DFT results

tetragonal Hf2MoPt [P4/mmm] by optB88-vdW => lowest zone-center optical phonon frequency (negative if imaginary) 76.13 cm^-1
trigonal W2Mo2Se3Te5 [P3m1] by HSEsol => calculated smallest valence-to-conduction band gap at the same k-point 1.153 eV
AlGaO3 [C2/c], -0.8% biaxial strain in the (001) plane by SOGGA => m_e* 0.32 m_e
orthorhombic Sc2MnTeO8 [Cmmm], collinear AFM, moments changing sign from one (110) plane to the next by DFT (r2SCAN) => magnetic moment 0.0 μ_B/atom
Cd4SnSe5 [I-4], on the lattice of Cd4ZnSe5 by DFT (r2SCAN) => calculated bandgap energy 1.4 eV
tetragonal MgC4O4 [I4_1/amd] by MACE-MPA-0 (machine-learned potential) => enthalpy of formation -1.1 eV per atom
orthorhombic Mn2IrCo2PdGa2 [Pmmm] by DFT-PBEsol => magnetic moment 1.1 μ_B/atom
Heusler Co2MnGa [Fm-3m], under biaxial strain of +1.2% in the (001) plane by PET-OMat-S (machine-learned potential) => energy relative to the unstrained structure 2.612 meV atom⁻¹, average in-plane stress (tensile positive) 2.959 GPa
Zr3Ti3N [P1], at 4.5 GPa by DFT (r2SCAN) => mean density of states in a window of roughly ±0.2 eV centred on E_F 0.864 states/eV per atom
rhombohedral phosphorus [R-3m], starting from the C2/m structure by rev-vdW-DF2 => mean density of states in a window of roughly ±0.2 eV centred on E_F 0.149 states/eV per atom, ΔE (vs. R-3m phase) 0.00 meV atom⁻¹
tetragonal RhNi2Cu2Al5 [P4mm], under biaxial strain of -1% in the (001) plane by DFT-PBEsol (remark: doubtful) => energy relative to the unstrained structure 1.291 meV atom⁻¹
hexagonal MgSiB4 [P6/mmm], constrained to the MgAlB4 lattice by WC => mean density of states in a window of roughly ±0.2 eV centred on E_F 0.152 states/eV per atom
monoclinic Ti2Al2C3 [C2/m], [001], [010] shear strain component = +2.25% by DFT-PBEsol => mean density of states in a window of roughly ±0.2 eV centred on E_F 0.374 states/eV per atom, energy relative to the unstrained structure 1.717 meV atom⁻¹, τ_shear 2.195 GPa
tetragonal Mg2CdZn2Se5 [I-4m2], uniaxial strain ε = +2.4% along [100] by hybrid DFT (HSE06) => calculated smallest valence-to-conduction band gap at the same k-point 2.492 eV, energy relative to the unstrained structure 2.516 meV atom⁻¹, longitudinal stress in uniaxial tension (+) or compression (−) 1.367 GPa
hexagonal Y6FeSb2 [P-62m] by DFT-PBEsol => mean density of states in a window of roughly ±0.2 eV centred on E_F 1.028 states/eV per atom, spin polarization near the Fermi level 7.93 %, maximum spin magnetic moment on a single atom 1.180 Bohr magnetons, magnetocrystalline anisotropy energy (positive for an easy axis) -0.011 meV atom⁻¹, magnetocrystalline anisotropy energy density (positive for an easy axis) -0.066 MJ/m³, element-resolved orbital moment for the most magnetic element 0.049 Bohr magnetons
InAl3N3As [Cm] by DFT (r2SCAN) => atomic volume 16 Å^3/atom